Calculated properties

When the (100) beta-ZrSi surface (9.3 Å thick film) is calculated with BLYP, the work function φ is 3.62 eV.

We ran DFT-r2SCAN on Ac2O2BrCl in #99 and found that its atomic volume is 22.6 Å3/atom.

We ran r2SCAN+D3(BJ) on In8Te2Se3S3 in #6 and found that its a is 6.974 Å, its unit-cell parameter b is 4.044 Å and its unit cell dimension c is 17.16 Å.

We ran DFT-PBEsol on the (010) surface of SnZrS3 in Pnma (5.5 Å film) and found that its electron affinity χ is 4.33 eV.

We ran DFT-r2SCAN on the (11-20) surface of SrNiCuSi in R3m (6.1 Å film) and found that its mean NN distance is 2.477 Å, its z_max − z_min of the slab's atomic positions is 4.733 Å and its shortest interatomic contact is 2.247 Å.

We ran DFT-r2SCAN on AgCu3In in #2 and found that its D(E) averaged from about 0.4 eV below to about 0.4 eV above EF is 0.289 states/eV per atom.

When the point defect v_Ca^0 (3-fold site) in SrCa4Ag2 in #11 (28-atom host supercell, chemical potentials taken from the elemental phases) is calculated with MACE-MPA-0 (machine-learned potential), the ΔEf is 1.18 eV.

We ran optB86b-vdW on Au substituting for Ag in Ru6CoAg in P4/mmm (1 in 4) (remark: doubtful: it includes the strain energy of another functional's geometry) and found that its substitution energy E_sub is -0.73 eV.

When the point defect v_Cu^0 (6-fold site) in YCu7O12 in #204 (40 atoms per supercell) is calculated with DFT-r2SCAN, the D(E) averaged from about 0.4 eV below to about 0.4 eV above EF is 0.359 states/eV per atom.

When the (010) surface of InGa2As2Sb in Cm (10.5 Å film) is calculated with DFT-r2SCAN, the surface energy σ is 0.58 J/m2.

We ran DFT-r2SCAN on SnPb2CdS4 in #123 and found that its theoretical density is 6.527 g/cm^3, its mean NN distance is 2.908 Å, its a is 5.818 Å, its unit cell dimension c is 5.816 Å, its avg. distance from Sn to its 6 NNs is 2.909 Å and its avg. distance from Pb to its 6 NNs is 2.909 Å.

When Sr2Cu6As5 in #139 is calculated with DFT-PBEsol (remark: without LO-TO splitting), the maximum zone-center phonon frequency (no LO-TO splitting) is 210 cm⁻¹.